Simulation summary

reaction Si2H6* → 2 SiH3* on Ni/Si-terminated NiSi(111) precovered with 2.6 Si per nm², surface cell area 1.16 nm² by r2SCAN+rVV10//rev-vdW-DF2 (remark: the same calculation in rev-vdW-DF2 missed its lab check on clean surfaces' barriers) -> activation barrier from the adsorbed reactant 0.62 eV, reverse activation barrier from the separately adsorbed products 1.76 eV, energy of the transition state relative to the gas-phase reactant 0.25 eV
dissociation of adsorbed MoOCl4 into adsorbed MoOCl3 and Cl on O-precovered Mo(110) (6.2 O atoms per nm²), surface cell area 1.12 nm² by harmonic transition-state theory on optB88-vdW//rev-vdW-DF2 (remark: the same calculation in rev-vdW-DF2 missed its lab check on clean surfaces' barriers; an adsorbed state may be short-lived; it may split as it lands; no saddle, as the path falls straight to the products; may be too fast, as any rise to the separated fragments isn't counted) -> log10 of the forward rate constant in s⁻¹ (200 °C) 10.9, log10 of the forward rate constant in s⁻¹ (300 °C) 11.1, log10 of the forward rate constant in s⁻¹ (400 °C) 11.3
interstitial Cl in a non-crystalline In-Ga-Zn mixed oxide (In:Ga:Zn = 1:1:4 by moles of metal), site where the -1 charge state is a chloride anion, Cl coordinated to three Zn atoms at 2.39, 2.46 and 2.66 Å, EF at the conduction band edge, with respect to 1/2 Cl2 by DFT-r2SCAN (remark: a learned potential made the glass; not checked against measurements; one site in one model) -> formation energy (charge -1) -0.93 eV
gas-phase dissociative electron attachment e⁻ + CoMe(CO)2 → Co(CO)2⁻ + CH3 by ωB97M-V//ωB97X-D3(BJ) (remark: not checked against measurements; a ground state's spin is unsure; spin-contaminated) -> thermochemical threshold energy at 0 K 1.27 eV
stack of MoSe2, WSe2 and WSe2 (bottom to top) in AbA CaC BcB stacking, stacking order: bottom → top, anions: uppercase, in-plane lattices: strained to match by rev-vdW-DF2 (remark: not checked against measurements) -> lattice constant 3.297 Å, interlayer binding energy (per interface) 22.45 meV/Å², electrostatic potential step (vacuum above minus below) 148.3 mV, out-of-plane 2D polarization (positive upward) 1.313 pC/m
substitutional F on the O site in amorphous In-Zn-O (In:Zn = 1:1), at an O site with original bond lengths of 1.86 and 1.88 Å (Zn–O) and 2.07 Å (In–O), EF at the CBM, relative to ½F2 and ½O2 by HISS (remark: a learned potential made the glass; not checked against measurements; one site in one model) -> formation energy (charge +1) -0.53 eV, formation energy (charge -1) 0.16 eV
one Re atom on a free-standing pristine HfS2 monolayer with the octahedral 1T structure, at its adsorption site by r2SCAN+rVV10 -> Bader charge of Re 0.39 e, Hirshfeld moment of Re 0.79 μB, net spin moment 1 μB, shortest Re-S distance 2.28 Å, shortest Re-Hf distance 2.85 Å
β-Ga2O3 (space group C2/m), Na on Ga's site, octahedral Ga site, charge -2, no free-carrier scattering, averaged over directions by HSE06 (partly with r2SCAN force constants) + T-matrix and Boltzmann transport (remark: the same calculation in r2SCAN missed its lab check on dopants that give free carriers; the defect's scattering is probably a little low) -> threshold defect concentration (lowering the lattice thermal conductivity at 300 K by 10%) 9.5e+19 cm⁻³
dissociative (e,2e) ionization of gas-phase CH2(SiCl3)2 to SiCl3⁺ and neutral SiCl3CH2, parent molecule: bis(trichlorosilyl)methane by CCSD(T)//ωB97X-D3(BJ) (remark: not checked against measurements) -> thermochemical threshold energy at 0 K 11.82 eV
initially bare (110)-oriented rutile TiO2 after a surface uptake of 1.7 × 10¹⁴ HF/cm², 1.15 nm² surface cell by r2SCAN+rVV10 (remark: a rebuilt layer, which a real surface needn't reach; sensitive to the slab's thickness) -> mean Bader charge (added F bonded to 2 Ti) -0.73 e, mean F-Ti bond length (added F bonded to 2 Ti) 1.994 Å
amorphous SiO2 slab with an areal density of 4.1 OH per nm², etch step (*O)3Si(OH) + HF(g) → (*O)3SiF + H2O(g) (HF replacing OH, with a neighbouring group of the surface as the proton's relay), reactant-state bonds at one Si centre: r(Si–O) = 1.60/1.63/1.64/1.64 Å, cell area = 1.45 nm² by RPBE//r2SCAN+rVV10 (remark: r2SCAN+rVV10 missed its lab check on barriers; one patch of a glass that a learned potential made; one site of one small amorphous model; the surface is metastable, as it has a lower form) -> activation barrier (from the adsorbed state) 1.54 eV, transition-state energy (relative to the separated reactants) 1.36 eV, reverse barrier (from the adsorbed products) 1.25 eV
H-covered Si(001)-2×1, with one Ge atom just under the site, reaction Si2H6(g) + H* → SiH3* + SiH4(g) (exchange with a surface group; the molecule's Si atom gives one of its own H atoms to the leaving group, and takes the surface's) at a surface Si atom, 2.36 nm² cell by r2SCAN+rVV10 -> lower bound on the transition state's imaginary frequency 58 cm-1
RuCl3 adsorbed on Ru(0001) by detailed balance with unit sticking on r2SCAN+rVV10//rev-vdW-DF2 (remark: the same calculation in rev-vdW-DF2 missed its lab check on binding energies; some starts fell apart, so it may be short-lived) -> log10 of the desorption rate constant in s⁻¹ (200 °C) -37.2, log10 of the desorption rate constant in s⁻¹ (300 °C) -27.6, log10 of the desorption rate constant in s⁻¹ (400 °C) -20.9
monoclinic HfO2 (space group P21/c, #14), Nb dopant on a Hf site (Nb_Hf) by DFT-r2SCAN -> Bader charge of the Nb atom (defect charge +1) 2.89 e, Bader charge of the Nb atom (defect charge 0) 2.52 e, Bader charge of the Nb atom (defect charge -1) 2.11 e, Bader charge of the Nb atom (defect charge -2) 1.89 e
reaction Al(N(CH3)2)I* → AlI* + N(CH3)2* on Al-terminated θ-CuAl2(001) by optB88-vdW//rev-vdW-DF2 (remark: this method puts whole depositions too far uphill) -> reaction energy (each species adsorbed separately) 0.73 eV
alpha-Al2O3 (space group R-3c), C on Al's site next to a vacancy of Al, charge +1, spin 3/2, about C1 symmetry, nucleus: O with 4 Al at 1.85 to 2.07 Å, 2.44 Å from the atom with the most spin by DD-PBE0 on HSE06 geometries (remark: a state with opposed spins is lower; the ground state is unsure; the sign means little, as η is near 1) -> quadrupole coupling eQVzz/h of ¹⁷O 0.79 MHz
Hf1 O4 Zr1 (space group Pc, #7), N-vacancy pair (N_O–Vac_O), C1-symmetry defect of charge +3 at a 3-fold coordinated oxygen site, polar orthorhombic structure with alternating (001) layers of hafnium and zirconium by HSE06 at r2SCAN's lattice -> bond length N-O (at the defect) 1.484 Å
amorphous InGaZnO4, Zn atom (bonded to 4 O; to 5 O without the defect; 3.73 Å from the defect) at interstitial H (charge -1; as H on metal; nearest metals Zn at 1.7 Å, In at 1.8 Å, Zn at 2.8 Å, In at 2.8 Å and Ga at 2.9 Å) by LAK on r2SCAN geometries (remark: such values missed their lab check; a learned potential made the glass; usually not the lowest form at this charge; the sign means little, as η is near 1) -> quadrupole coupling C_Q of ⁶⁷Zn -29.2 MHz
isolated system of one neutral chlorine atom and one neutral vanadium atom, lowest-energy state found, separate α and β spatial orbitals by scalar-relativistic r2SCAN -> expectation value of S² (1.1 Å apart) 12, expectation value of S² (1.2 Å apart) 1.00, expectation value of S² (1.3 Å apart) 1.00, expectation value of S² (1.4 Å apart) 1.00, expectation value of S² (1.5 Å apart) 6.01, expectation value of S² (1.6 Å apart) 6.02
clean Si(001)-(2×1) surface, reaction NH3(g) → NH2* + H* (dissociative adsorption) at facing atoms of two dimer rows (bare Si and bare Si), 2.36 nm² supercell by transition-state theory on RPBE//r2SCAN+rVV10 (remark: r2SCAN+rVV10 missed its lab check on barriers; the path was followed in a higher electronic state) -> log10 of the rate constant of crossing the barrier in s⁻¹ (from the adsorbed state, 1000 °C) 8.5
dissociative electron attachment to gas-phase Re(OH)4 producing Re(OH)3⁻ and OH by ωB97M-V//ωB97X-D3(BJ) (remark: not checked against measurements) -> thermochemical threshold energy at 0 K 2.78 eV
ScF3(100) (5-fold-coordinated site), reaction Sc* + PMe3(g) → Sc(PMe3)* at a top Sc atom (originally bonded to 5 F), 1.62 nm² surface cell by HSE06-D3(BJ)//r2SCAN+rVV10 (remark: not checked against measurements) -> reaction energy of the ligand's uptake -1.78 eV
reaction of adsorbed TiF2 with adsorbed H to form adsorbed TiF and adsorbed HF on the Al-terminated (110) facet of Al3Ti by rev-vdW-DF2 (remark: this method puts whole depositions too far uphill) -> reaction energy (each species adsorbed separately) 2.09 eV
a 2-atom Mn cluster on bare cubic TaN(100), distorted, lowest form found, unreacted with the surface by DFT-PBEsol (remark: the same calculation in r2SCAN+rVV10 missed its lab check; rests on an intact structure that is metastable against reacting with the surface; a soft, vacancy-free slab, unlike the real crystal) -> binding energy per atom against isolated adatoms (positive if bound) 0.46 eV, energy to detach one atom as an isolated adatom 0.92 eV, binding energy per atom against free atoms (positive if bound) 2.99 eV
2H-WSe2, H dopant on a Se site (H_Se) by r2SCAN+rVV10 -> Bader charge of the H atom (defect charge +1) -0.46 e, Bader charge of the H atom (defect charge 0) -0.44 e
Cu (space group Fm-3m), cleavage through a sheet of Se on Cu sites in the (111) plane, 4.52 Se per nm² or 1 per 4 primitive cells of the plane, neutral cell, cut between atomic planes 2.06 Å apart by DFT-r2SCAN (remark: this method missed its lab check) -> change in the relaxed work of separation per Se atom (its segregation energy from the crystal to the new surface, negative if it embrittles) -1.94 eV, relative change in the relaxed work of separation (from the pure crystal's) -44.8 %
unsaturated bond on a Si atom bonded to three other Si atoms, close to the interface of Si2N2O on Si(001), 1.0 Å from interface 2 on the Si side by DFT-HSE06 (remark: one site in one model; one charge is only metastable; this method failed its lab check) -> transition level above valence band of Si (+1/0) -0.02 eV
adsorbed CO on the (111) surface of rhodium, surface cell area 1.01 nm² by RPBE//rev-vdW-DF2 (remark: the surface itself rearranges; a forced packing, past saturation) -> mean adsorption energy per adsorbate (negative if bound) (16.9 per nm²) -0.32 eV
the gas-phase ion-pair formation e⁻ + PH2(NMe2) → PH2⁻ + NMe2⁺ + e⁻ by PBE0-D3(BJ)//ωB97X-D3(BJ) (remark: not checked against measurements; a ground state's spin is unsure; the ion is taken intact, though it has a lower isomer) -> thermochemical threshold energy at 0 K 10.21 eV
wurtzite Al0.75Sc0.25N alloyed with B at 2.08% of the cation sites, no applied stress, one SQS realization with cell contents Al35Sc12BN48 by DFT-HSE06 (remark: the same calculation in r2SCAN+rVV10 missed its lab check) -> optical permittivity perpendicular to c 4.63, optical permittivity along c 4.83
gas-phase abstraction Ir(MeCp)(chd) + H → Ir(cyclo[CH2CHCHCHCHCH])(MeCp) + H2, chd: 1,3-cyclohexadiene by ωB97M-V//ωB97X-D3(BJ) (remark: this method missed its lab check on transition metals' reaction enthalpies) -> reaction enthalpy at 298 K -54.9 kJ/mol, Gibbs energy of reaction at 100 °C and 1 bar -64.5 kJ/mol, Gibbs energy of reaction at 200 °C and 1 bar -67.5 kJ/mol, Gibbs energy of reaction at 300 °C and 1 bar -70.7 kJ/mol, Gibbs energy of reaction at 400 °C and 1 bar -74.0 kJ/mol
HCl-adsorbed Ge(100) (θ = 3.1 HCl/nm², clean starting surface: p(2×2), buckled dimers), 1.28 nm² surface cell by r2SCAN+rVV10 -> mean Bader charge before the modification (surface Ge bonded to 1 Cl of the added atoms) 0.10 e, mean Bader charge after the modification (surface Ge bonded to 1 Cl of the added atoms) 0.48 e, mean length of the intact back bonds to Ge before the modification (surface Ge bonded to 1 Cl of the added atoms) 2.529 Å, mean length of the intact back bonds to Ge after the modification (surface Ge bonded to 1 Cl of the added atoms) 2.469 Å